At the PBEsol level, the CaHfO₂F₂ (112̄0) surface (space group R3m) (slab thickness = 5.5 Å) shows a valence band maximum below the vacuum level of 7.21 eV.